Calculated properties

Q: What does HSE06 ΔSCF on r2SCAN+rVV10 geometries give for an Al atom (bonded to 3 O, and to O of the surface) of intact adsorbed Al(OiPr)3 on hydroxylated α-Al<sub>2</sub>O<sub>3</sub>(0001) slab carrying 15.3 bridging OH groups per square nanometer of surface (coverage = 0.73/nm2) (remark: its lab check passed, but had no case like this)?
A: The E<sub>B</sub>(Al 2p3/2) − E<sub>B</sub>(substrate Al 2p3/2) is 0.76 eV.